Computed values

According to r²SCAN shifted to the HSE06 gap, Ba₂AgPuO₆ (space group I4/m) has a computed onset above band gap of 0.01 eV, an onset of direct absorption at 10 per μm of 2.53 eV, a direct absorption at 589 nm of 0.00 per μm and an efficiency of an ideal solar cell 0.5 μm thick by direct absorption of 17.9 %.
According to r²SCAN, AlTiTaO₆ (space group P4₂nm) has a mean Bader basin volume (Al) of 3.3 Å³, a mean Bader basin volume (Ti) of 6.8 Å³, a mean Bader basin volume (Ta) of 8.9 Å³ and a mean Bader basin volume (O) of 12.3 Å³.
According to r²SCAN+rVV10, Ba₂AuS (space group Pmmn) has a width of hyperbolic range of 0.22 eV and a mean interband ε2 from 800 to 2500 nm of 10.
According to r²SCAN, Li3TbY2Se6 (space group C2/m) (remark: 4f levels left out) has a computed least direct gap of 2.52 eV.
According to r²SCAN, Ti₃VIn₂N₂ (space group P3m1) has a nearest neighbours (V–N) of 2.06 Å, a nearest neighbours (Ti–N) of 2.07 Å, a nearest neighbours (V–In) of 2.91 Å and a nearest neighbours (Ti–In) of 2.97 Å.
At the HSE level, CaMnSi₂O₆ (space group C2/c) shows a sizes of the largest moments within atomic spheres (Mn) of 4.23 μB.
At the r²SCAN level, Ta5Pd (space group Cmmm) shows a bulk modulus of 208 GPa.
According to r²SCAN, Mg2ZrRh4Ge (space group P4/mmm) has an absorption of a small sphere in water (400 to 700 nm) of 13 μm²/μm³ and an absorption of a small sphere in water (700 to 1350 nm) of 4.9 μm²/μm³.
According to r²SCAN, NiV₂S₄ (space group Fd3̄m) has a field gradient Vzz (Ni) of 0.00 ×10²¹ V/m², a field gradient Vzz (V) of 1.30 ×10²¹ V/m², a field gradient's asymmetry (V) of 0.00, a quadrupole coupling size (V) of 1.63 MHz, a highest NQR line (V) of 0.349 MHz and a field gradient Vzz (S) of 1.78 ×10²¹ V/m².
According to r²SCAN, Mg₂Ir₂Sn (space group C2/c) has an interband ε2 (3 eV) of 14 and an interband ε2 (5 eV) of 9.5.
According to r²SCAN+rVV10, C₉H₁₃N₄NdO₉ (space group P1̄) (remark: 4f levels left out) has an energy above hull of 156 meV/atom and a density of 2.42 g/cm³.
At the r²SCAN level, Mg5Au4Ge (space group P4/mmm) shows a bulk modulus of 83 GPa.
According to r²SCAN, Hf₅Ge₂Si₂ (space group Cmce) has a permittivity at 633 nm (ε1) of 3.1 and a permittivity at 633 nm (ε2) of 17.
According to r²SCAN+rVV10, KTl3In2Br6 (space group C2/m) has a mean Bader basin volume (K) of 21.6 Å³, a mean Bader basin volume (Tl) of 33.0 Å³, a mean Bader basin volume (In) of 31.7 Å³ and a mean Bader basin volume (Br) of 40.4 Å³.
At the r²SCAN+U level, FeHfSbO₆ (space group P4₂nm) shows a Curie Weiss temperature of -40 K.
At the r²SCAN level, ordered Ni₃Sn₀.₅Ge₀.₅ (space group P4/mmm) shows an interband ε2 (3 eV) of 8.9 and an interband ε2 (5 eV) of 8.8.